Calculated properties

NaSr9Fe5Mo5O30 (space group I-4) by r2SCAN+U -> heat of formation -2.49 eV atom⁻¹
Cu2NiF9 (space group P321) by r2SCAN meta-GGA -> theoretical density 4.29 g/cc, energy above the lowest-energy combination of other phases 80 meV/atom, atomization energy per atom 3.37 eV atom⁻¹